Computed values

## a-InGaZnO (In:Ga:Zn = 1:2:1), In atom (bonded to 6 O; 3.53 Å from the defect) at an O vacancy (charge 0; the missing O was bonded to 1 In, 1 Ga and 1 Zn; nearest metals In at 1.3 Å, Ga at 1.7 Å, Zn at 3.2 Å, In at 3.4 Å and Zn at 3.5 Å)
LAK on r2SCAN geometries results
remark: such values missed their lab check, which had only other elements; a learned potential made the glass; includes a lasting rearrangement of the glass
¹¹⁵In NQCC (C_Q): 223 MHz

## 2×1-reconstructed Si(100) with each dimer atom terminated by one H, reaction Si-H* + VOCl3 → Si-VOCl2* + HCl (ligand exchange on a hydrogen-ended surface), 1.18 nm² surface cell
rev-vdW-DF2//r2SCAN+rVV10 results
remark: not checked against measurements
precursor-state adsorption energy before reaction (negative = bound): -0.36 eV
energy of the separated products relative to the separated reactants: 0.61 eV
energy of the adsorbed products relative to the separated reactants, before desorption: 0.85 eV

## S substituting for Al at the coincidence interface of Al3Sc(111) with N-terminated wurtzite AlN(000-1), most stable site, one solute atom per 1.16 nm², matched at 4:13 surface cells, rotated by 13.9°, AlN strained by 3.2% and 3.2%
r²SCAN results
remark: an idealized interface, with no sites tried inside the AlN
nearest Al neighbour distance from the S solute: 2.40 Å
nearest Sc neighbour distance from the S solute: 2.46 Å
nearest N neighbour distance from the S solute: 3.04 Å
Bader charge on the S solute atom: -1.67 e
Voronoi volume V$_V$ of solute S: 17.8 Å3

## amorphous Ga-Zn oxide (Ga:Zn = 2:1), Ga atom (bonded to 4 O at 1.83 to 1.90 Å) (the 3rd highest in coupling of 3 such), defect-free, quenched sample 6
r2SCAN with semicore states results
remark: such values missed their lab check; a learned potential made the glass
C_Q (e²qQ/h) of ⁷¹Ga: -18.1 MHz

## 4H-SiC [P63mc], Mg on Si's site next to vanadium (V, which isn't a vacancy) on Si's site, 4H polytype, charge -2, C1 symmetry, local vibrational mode: the 2nd highest of 4, mostly of atoms other than the defect's Mg, in a phonon gap
RPBE at r2SCAN's lattice results
remark: its lab check passed, but had no case like this
mode frequency (harmonic): 694 cm⁻¹

## SiF$_3$CH$_3$(ads) → CH$_3$(ads) + SiF$_3$(ads) on C54-TiSi$_2$(131), Si/Ti-terminated, Miller indices referred to axes a < b < c
RPBE//rev-vdW-DF2 results
remark: DFT didn't follow the whole path
reaction barrier measured from the adsorbed reactant: 1.45 eV
transition-state energy relative to the gas-phase reactant: 1.26 eV

## β-Si3N4(0001) with 6.0 NH2 and 6.0 NH per nm², band of the Mo-C stretch of C bonded to Mo and O (mixed with the torsion of NH2 bonded to Si; the lower in wavenumber of 2 such; one mode per cell) at the reacting site after the step Mo(CO)6 → Mo(CO)5* + CO, 1.5 nm² cell
rev-vdW-DF2 results
remark: not checked against measurements; the product may have lower forms; less sure, as it couples to atoms that were held
infrared intensity per cell for polarization perpendicular to the surface: 1.4 km/mol

## zincblende AlP [F$\bar{4}$3m], Pd interstitial (Pd$_\text{i}$), at the chemical-potential limit giving the lowest formation energy, Δμ(Pd) = -0.74 eV (elemental reference)
r2SCAN with HSE06 band edges results
remark: a lower state may be missing; the defect may not keep this charge in a larger cell; an unsure finite-size correction; not checked against measurements
formation energy in the +3 charge state with the Fermi level at the valence band maximum: 1.93 eV